First-principles data

compound  symmetry  theory  remark  maximum zone-center phonon frequency (no LO-TO splitting) [cm-1]
Mo1 Nb5  Cmmm  PET-OMat-S (machine-learned potential)  without LO-TO splitting  235